Calculated properties

According to SCAN, Cr₇W₆ in R3̄m, rhombohedral (remark: doubtful: the average over energy may be far from the value at the Fermi level itself, and can even change the other way) has a density of states within about 0.4 eV of the Fermi energy of 0.968 states/eV per atom.
According to PBEsol, Ag₂Ba₃ in R3̄, rhombohedral (uniaxial strain ∥ [112̄0]: +2%) has a density of states within about 0.4 eV of the Fermi energy of 0.908 states/eV per atom, an E_strain of 0.820 meV/atom and an axial stress under uniaxial loading (tensile positive) of 0.377 GPa.
According to PBEsol, NbZr3O8 in I4/mmm (at 4.5 GPa) has a density of states within about 0.4 eV of the Fermi energy of 0.329 states/eV per atom.
According to r2SCAN, WMoAl10 in P312 (+1.5% uniaxial strain along [1-100]) has a density of states within about 0.4 eV of the Fermi energy of 0.170 states/eV per atom, an E_strain of 2.482 meV/atom and an axial stress under uniaxial loading (tensile positive) of 3.468 GPa.
At the r2SCAN level, Mo₂HfN₃ in P3̄m1, trigonal shows a density of states within about 0.4 eV of the Fermi energy of 0.349 states/eV per atom.
According to revTPSS, TiW2MoS8 in P3m1 (-3% uniaxial strain along [11-20]) (remark: doubtful: the average over energy may be far from the value at the Fermi level itself, and can even change the other way) has a density of states within about 0.4 eV of the Fermi energy of 0.136 states/eV per atom.
At the PBE level, Ag4In7Sb in R3m shows a density of states within about 0.4 eV of the Fermi energy of 0.378 states/eV per atom.
At the PBEsol level, ordered TiGe₀.₂₅Si₁.₇₅ in C2, monoclinic (uniaxial strain ∥ [001]: -1.5%) shows a density of states within about 0.4 eV of the Fermi energy of 0.337 states/eV per atom, an E_strain of 4.063 meV/atom and an axial stress under uniaxial loading (tensile positive) of -6.269 GPa.